crystal & symmetry & case & functional & AMSET-calculated Seebeck coefficient α at ne = 10¹⁸ cm⁻³ and 300 K [uV/K] & maximum n-type power factor at 300 K (AMSET) [μW/(cm K²)] & (S²σ)_max along the best-performing axis (n-type, T = 300 K, AMSET) [μW/(cm K²)] & best-to-worst-axis S²σ ratio at 300 K from AMSET, at the electron concentration that maximizes the best-axis S²σ & ZT at optimal n-type doping (T = 300 K, assumed κL) \\
\hline
wurtzite GaAs & P63mc & temperature: 300, bands: hse06, carriers: electrons, doping: 18 & AMSET (r²SCAN's bands fitted to HSE06's, without spin-orbit coupling) & -203 & 23.3 & 30.6 & 3.3 & 0.35 \\